First-principles data

Y4AuHg (P4/mmm) | r²SCAN | C33: 75.91 GPa | C44: 35.07 GPa | Poisson's ratio (Voigt–Reuss–Hill average): 0.305 | isotropic aggregate VP: 3.517 km s⁻¹ | S-wave velocity of the polycrystalline material: 1.864 km s⁻¹ | Debye temperature from elastic constants: 204.8 K
Sc3ZrPt2 (P4/mmm) | GGA-PBEsol | C33: 130.9 GPa | C44: 60.12 GPa | Poisson's ratio (Voigt–Reuss–Hill average): 0.313 | isotropic aggregate VP: 4.381 km s⁻¹ | S-wave velocity of the polycrystalline material: 2.285 km s⁻¹ | Debye temperature from elastic constants: 285.5 K
Ga7AlTe8 (P3m1), on the lattice of Ga7AlSe8 | rVV10 | C33: 117.8 GPa | C44: 24.05 GPa | Poisson's ratio (Voigt–Reuss–Hill average): 0.319
Ta3TiCr2Pt2 (I4mm) | GGA-PBEsol | C33: 304.9 GPa | C44: 65.43 GPa | Poisson's ratio (Voigt–Reuss–Hill average): 0.381 | isotropic aggregate VP: 4.619 km s⁻¹ | S-wave velocity of the polycrystalline material: 2.026 km s⁻¹ | Debye temperature from elastic constants: 275.4 K
MnAl6Ge2 (P-62m), on the lattice of MnAl6Si2 | GGA-PBEsol | C33: 151.3 GPa | C44: 64.03 GPa | Poisson's ratio (Voigt–Reuss–Hill average): 0.278 | isotropic aggregate VP: 6.572 km s⁻¹ | S-wave velocity of the polycrystalline material: 3.644 km s⁻¹ | Debye temperature from elastic constants: 488.6 K
Ba3CaS4 (P4/mmm) | r²SCAN | C33: 104.0 GPa | C44: 20.70 GPa | Poisson's ratio (Voigt–Reuss–Hill average): 0.253 | isotropic aggregate VP: 4.636 km s⁻¹ | S-wave velocity of the polycrystalline material: 2.666 km s⁻¹ | Debye temperature from elastic constants: 280.7 K
La2Rh4CoBi3 (P-4m2) | r²SCAN | C33: 155.8 GPa | C44: 31.92 GPa | maximum site-projected spin moment: 2.134 Bohr magnetons | Poisson's ratio (Voigt–Reuss–Hill average): 0.389 | isotropic aggregate VP: 3.763 km s⁻¹ | S-wave velocity of the polycrystalline material: 1.606 km s⁻¹
Ti3FeTe6 (R-3) | r²SCAN | C33: 101.4 GPa | C44: 59.07 GPa | Poisson's ratio (Voigt–Reuss–Hill average): 0.194 | isotropic aggregate VP: 4.139 km s⁻¹ | S-wave velocity of the polycrystalline material: 2.551 km s⁻¹ | Debye temperature from elastic constants: 291.9 K
RbYbS2 (P63/mmc) | HSE | C33: 89.49 GPa | C44: 26.09 GPa | Poisson's ratio (Voigt–Reuss–Hill average): 0.243 | isotropic aggregate VP: 4.141 km s⁻¹ | S-wave velocity of the polycrystalline material: 2.413 km s⁻¹ | Debye temperature from elastic constants: 268.3 K
HfPd2O6 (P-31m) | GGA-PBEsol | C33: 232.4 GPa | C44: 136.5 GPa | Poisson's ratio (Voigt–Reuss–Hill average): 0.315 | isotropic aggregate VP: 6.506 km s⁻¹ | S-wave velocity of the polycrystalline material: 3.382 km s⁻¹ | Debye temperature from elastic constants: 504.5 K
Ag2InGaS4 (I-42m) | GGA-PBEsol | C33: 89.58 GPa | C44: 25.66 GPa | Poisson's ratio (Voigt–Reuss–Hill average): 0.372 | isotropic aggregate VP: 4.361 km s⁻¹ | S-wave velocity of the polycrystalline material: 1.970 km s⁻¹ | Debye temperature from elastic constants: 234.9 K
Ba3As2P (P-62m) | GGA-PBEsol | C33: 58.66 GPa | C44: 23.85 GPa | Poisson's ratio (Voigt–Reuss–Hill average): 0.301 | isotropic aggregate VP: 3.580 km s⁻¹ | S-wave velocity of the polycrystalline material: 1.911 km s⁻¹ | Debye temperature from elastic constants: 196.5 K
AgScSeTe (R3m) | GGA-PBEsol | C33: 53.66 GPa | C44: 26.39 GPa | Poisson's ratio (Voigt–Reuss–Hill average): 0.400 | isotropic aggregate VP: 3.404 km s⁻¹ | S-wave velocity of the polycrystalline material: 1.392 km s⁻¹ | Debye temperature from elastic constants: 162.0 K
TiAgGe2 (P4/nmm) | r²SCAN | C33: 155.8 GPa | C44: 59.80 GPa | Poisson's ratio (Voigt–Reuss–Hill average): 0.286 | isotropic aggregate VP: 5.027 km s⁻¹ | S-wave velocity of the polycrystalline material: 2.750 km s⁻¹ | Debye temperature from elastic constants: 358.2 K
Y2Cu2O5 (P42/m) | r²SCAN | C33: 384.6 GPa | C44: 30.03 GPa | Poisson's ratio (Voigt–Reuss–Hill average): 0.352 | isotropic aggregate VP: 6.201 km s⁻¹ | S-wave velocity of the polycrystalline material: 2.967 km s⁻¹ | Debye temperature from elastic constants: 436.3 K
ZrSi3 (Pm-3m) | r²SCAN | C33: 142.4 GPa | C44: 61.61 GPa | Poisson's ratio (Voigt–Reuss–Hill average): 0.322 | isotropic aggregate VP: 6.182 km s⁻¹ | S-wave velocity of the polycrystalline material: 3.167 km s⁻¹ | Debye temperature from elastic constants: 422.5 K
Y4PdCu2Zn (R-3m) | HSE | C33: 123.1 GPa | C44: 36.07 GPa | Poisson's ratio (Voigt–Reuss–Hill average): 0.284 | isotropic aggregate VP: 4.381 km s⁻¹ | S-wave velocity of the polycrystalline material: 2.407 km s⁻¹ | Debye temperature from elastic constants: 285.8 K
Mg3Hg3S4Se2 (P3m1) | GGA-PBEsol | C33: 82.85 GPa | C44: 12.99 GPa | Poisson's ratio (Voigt–Reuss–Hill average): 0.372 | isotropic aggregate VP: 3.774 km s⁻¹ | S-wave velocity of the polycrystalline material: 1.703 km s⁻¹ | Debye temperature from elastic constants: 195.1 K
Co2Al2Si (P-3m1) | HSE | C33: 318.8 GPa | C44: 118.3 GPa | Poisson's ratio (Voigt–Reuss–Hill average): 0.258 | isotropic aggregate VP: 7.745 km s⁻¹ | S-wave velocity of the polycrystalline material: 4.424 km s⁻¹ | Debye temperature from elastic constants: 630.8 K
RuIr2Si2 (P-3m1) | GGA-PBEsol | C33: 322.1 GPa | C44: 127.9 GPa | Poisson's ratio (Voigt–Reuss–Hill average): 0.314 | isotropic aggregate VP: 5.561 km s⁻¹ | S-wave velocity of the polycrystalline material: 2.896 km s⁻¹ | Debye temperature from elastic constants: 401.4 K
LuTlSe2 (R-3m) | GGA-PBEsol | C33: 84.37 GPa | C44: 32.19 GPa | Poisson's ratio (Voigt–Reuss–Hill average): 0.253 | isotropic aggregate VP: 3.172 km s⁻¹ | S-wave velocity of the polycrystalline material: 1.824 km s⁻¹ | Debye temperature from elastic constants: 201.5 K
Nb2Co5NiAl4 (I4/mmm) | GGA-PBEsol | C33: 311.0 GPa | C44: 134.6 GPa | Poisson's ratio (Voigt–Reuss–Hill average): 0.276 | isotropic aggregate VP: 6.824 km s⁻¹ | S-wave velocity of the polycrystalline material: 3.797 km s⁻¹ | Debye temperature from elastic constants: 548.4 K
FrKNaSb (P-3m1), on the lattice of FrRbNaSb | GGA-PBEsol | C33: 6.34 GPa | C44: 7.23 GPa | Poisson's ratio (Voigt–Reuss–Hill average): 0.207 | isotropic aggregate VP: 2.051 km s⁻¹ | S-wave velocity of the polycrystalline material: 1.247 km s⁻¹ | Debye temperature from elastic constants: 116.8 K
BaLa5S8 (I-4) | r²SCAN | C33: 125.8 GPa | C44: 31.97 GPa | Poisson's ratio (Voigt–Reuss–Hill average): 0.299 | isotropic aggregate VP: 4.684 km s⁻¹ | S-wave velocity of the polycrystalline material: 2.510 km s⁻¹ | Debye temperature from elastic constants: 286.1 K